{"formula": "orthorhombic ordered Sn₀.₅Si₀.₅", "sg": "Pmma", "xc": "BLYP", "lowest Γ-point phonon frequency excluding acoustic modes (imaginary reported as negative) [1/cm]": 70.81}
{"formula": "trigonal Mo₂NbN₃", "sg": "P3̄m1", "xc": "PBE", "mean density of states in a window of roughly ±0.2 eV centred on E_F [states/eV per atom]": 0.574}
{"formula": "Al2NP", "sg": "P3m1", "case": "+2.4% biaxial strain in the (0001) plane", "xc": "PBE", "strain-induced change in total energy [meV/atom]": 11.62, "mean in-plane normal stress in the tension-positive convention [GPa]": 4.842}
{"formula": "Hf2ZrTiO8", "sg": "Cm", "case": "at 8 GPa", "xc": "WC", "theoretical smallest valence-to-conduction band gap at the same k-point [eV]": 3.169}
{"formula": "WMoIrO9", "sg": "P4mm", "xc": "rSCAN", "average volume per atom [Å3/atom]": 13.4}
{"formula": "trigonal CaZn₃S₄", "sg": "P3m1", "xc": "PBEsol", "average volume per atom [Å3/atom]": 21.5}
{"formula": "orthorhombic Cs₂S₃", "sg": "Cmc2₁", "xc": "PBE", "conduction-band effective mass [m₀]": 0.72}
{"formula": "tetragonal Fe₂CoNi", "sg": "P4/mmm", "case": "+0.5% equibiaxial strain in (001)", "xc": "LDA", "magnetization M [μB per atom]": 1.93}
{"formula": "SrAl2ZrO6", "sg": "Imm2", "case": "-0.8% biaxial strain in the (001) plane", "xc": "HSE06@PBE", "theoretical smallest valence-to-conduction band gap at the same k-point [eV]": 5.450}
{"formula": "cubic TiSi", "sg": "Fm3̄m", "xc": "PBE", "remark": "without LO-TO splitting", "highest phonon wavenumber at q = 0 (without LO–TO splitting) [1/cm]": 395}
{"formula": "NiAs-type CrTe", "sg": "P63/mmc", "case": "+2% uniaxial strain along [11-20], other dimensions held", "xc": "HSE06", "theoretical band gap [eV]": 0.00, "observed": "unstrained CrTe (B8_1 (NiAs type), P63/mmc): band gap = 0 eV (metallic, no gap)"}
{"formula": "monoclinic ordered In₀.₅Ga₀.₅N", "sg": "Cm", "case": "uniaxial [001] strain of -1.5%", "xc": "PBEsol", "unit-cell parameter a [Å]": 12.32, "unit-cell edge length b [Å]": 3.366, "lattice constant c [Å]": 5.753, "crystal density [g cm⁻³]": 6.662, "nearest-neighbor distance averaged over all atoms [Å]": 1.995, "d_min(In–first shell) [Å]": 2.104}
{"formula": "tetragonal Rb₂Fe₄Zn₂O₇", "sg": "P4₂/mnm", "xc": "PBE+U", "unit-cell parameter a [Å]": 10.95, "lattice constant c [Å]": 3.630}
{"formula": "tetragonal Cu₂CoSiS₄", "sg": "I4̄2m", "case": "at 10 GPa", "xc": "PBEsol", "mean density of states in a window of roughly ±0.4 eV centred on E_F [states/eV per atom]": 0.432, "largest on-site spin moment [μB]": 1.709}
{"formula": "trigonal MgZnPI", "sg": "P3m1", "xc": "r2SCANh", "theoretical band gap [eV]": 1.87}
{"formula": "orthorhombic GaSb", "sg": "Immm", "xc": "r2SCAN", "remark": "doubtful: it includes the strain energy of another functional's geometry", "E_form [eV per atom]": 0.07, "observed": "GaSb (F-43m): formation enthalpy = -43.9 kJ/mol, or -0.227 eV/atom (298 K)"}